Simulation summary

Task: estimate the DFT-r2SCAN result for a neutral Se vacancy in Cu2SiSe3 in Cc (Se-rich).
Answer: defect formation energy 2.14 eV

Q: What does DFT-r2SCAN give for Sr3B2N4 in Pm-3m, No. 221?
A: The energy of formation is -1.28 eV per atom.

Task: estimate the DFT-r2SCAN result for the (11-20) Zr5InBi3 surface in P6_3/mcm, No. 193.
Answer: work function 3.67 eV

Task: estimate the the study of a defect (r²SCAN, against HSE06's band edges) result for interstitial Co (Co_i) in Sr2SnO4 in Cmce, No. 64.
Answer: defect's formation energy in mid-gap, under the growth that favours it 1.89 eV and interstitial's formation energy in mid-gap, from its element 1.89 eV

Task: estimate the DFT-HSE06 result for Na2CN2 in C2/m, No. 12.
Answer: computed band gap 4.67 eV

Task: estimate the DFT-r2SCAN result for the (112) Rh3Pt surface in I4/mmm, No. 139.
Answer: adsorption energy of H by r2SCAN -0.628 eV, adsorption energy of CO by r2SCAN -2.11 eV and adsorption energy of H less that of CO by r2SCAN 1.48 eV

Q: What does r²SCAN+rVV10 give for LiAs in P2_1/c, No. 14?
A: The net moment is 0.00 μB per atom.

Q: What does DFT-PBEsol give for YSn2 in Cmcm, No. 63 (face: (0 1 0), rich: Y)?
A: The surface energy of the lowest termination of (010) where Y is richest is 0.87 J/m² and the work function of the lowest termination of (010) where Y is richest is 2.86 eV.

Q: What does r²SCAN+rVV10 give for the (011) Sc4SiS2 surface in Cmcm, No. 63?
A: The work function is 2.83 eV.

Task: estimate the DFT-PBEsol result for Tb16FeP15 in Im-3m, No. 229 (remark: 4f moments left out; the magnetic order is undecided).
Answer: net moment 0.00 μB per atom

Task: estimate the DFT-r2SCAN result for PbCu3S4 in P3m1, No. 156.
Answer: shear modulus 22 GPa and Young's modulus 60 GPa

Q: What does DFT-r2SCAN give for KBaIr in P4/nmm, No. 129 (remark: the magnetic order is undecided)?
A: The largest atomic moment is 0.50 μB, the magnetisation is 0.05 T, the size of the spin polarisation at Fermi level is 73 % and the lead of parallel spins over the best other order is 0.0 meV per magnetic atom.

Task: estimate the DFT-r2SCAN result for Pd7Au in Fm-3m.
Answer: volume 15.3 Å³ per atom

Q: What does HSE06+D3 give for CsYHgSe3 in Cmcm, No. 63?
A: The net moment is 0.00 μB per atom.

Task: estimate the DFT-HSE06 result for Sr3SbAs2 in P-62m.
Answer: computed band gap 0.37 eV

Q: What does DFT-r2SCAN give for CaWO4 in P2/c?
A: The density is 6.25 g/cm³, the energy above competing phases is 29 meV/atom and the cohesive energy is 6.40 eV/atom.
Experiment gives CaWO4 (scheelite, I41/a) a density of 6.12 g/cm³ (X-ray density).

Q: What does DD-RSH-CAM with spin-orbit coupling give for Bi2GeO5 in Cmc2_1, No. 36?
A: The computed band gap is 4.40 eV.
As measured, Bi2GeO5 (orthorhombic, Cmc21) has an optical gap of 3.35 eV (powder, nanostructure, from absorption edge near 370 nm, nanosheet microflowers, UV-vis diffuse reflectance).

Q: What does DFT-HSE06 give for Cu3AsSe3S in Cm, No. 8?
A: The computed band gap is 0.52 eV.

Task: estimate the DFT-r2SCAN result for the (110) ZrTiSi2 surface in Pmn2_1, No. 31.
Answer: surface energy 1.86 J/m²

Task: estimate the DFT-PBEsol result for V3Sb4 in C2/m, No. 12.
Answer: largest atomic moment 1.19 μB, magnetisation 0.00 T, size of the spin polarisation at Fermi level 0.00 % and lead of parallel spins over the best other order -16 meV per magnetic atom

Task: estimate the DFT-r2SCAN result for Fe2Al in P-3m1, No. 164.
Answer: volume 12.3 Å³ per atom

Q: What does DFT-r2SCAN give for the (110) Ag24Sb7PS32 surface in Cm, No. 8?
A: The surface energy is 0.18 J/m².

Q: What does DFT-r2SCAN give for the (110) Co2FeO4 surface in Imma, No. 74?
A: The surface energy is 1.31 J/m².

Q: What does r²SCAN+rVV10 give for the (11-20) InAlN2 surface in P3m1, No. 156?
A: The surface energy is 1.69 J/m².

Task: estimate the r²SCAN+rVV10 result for Ga2GeTe in P-4m2, No. 115.
Answer: density 5.40 g/cm³, energy above competing phases 10 meV/atom and cohesive energy 3.36 eV/atom

Task: estimate the DFT-r2SCAN result for the (11-20) HoMgCd surface in P-62m, No. 189.
Answer: surface energy 1.09 J/m²

Q: What does DFT-r2SCAN give for AgCuHgSiSe4 in I-4, No. 82?
A: The computed least direct gap is 0.17 eV.

Q: What does r²SCAN+rVV10 give for a neutral Se vacancy in Y4HgSe2 in Cmcm?
A: The change of the net moment by a vacancy is 0.00 μB.

Task: estimate the DFT-HSE06 result for CeSiO4 in I4_1/amd, No. 141.
Answer: computed band gap 3.33 eV

Task: estimate the DFT-r2SCAN result for LaPd2Pt3 in P6/mmm, No. 191.
Answer: energy of formation -0.78 eV per atom

Q: What does r²SCAN+rVV10 give for SrSnS3 in Pnma, No. 62?
A: The energy of formation is -1.34 eV per atom.

Task: estimate the DFT-r2SCAN result for CuCd2InS4 in Pmn21.
Answer: bulk modulus 66 GPa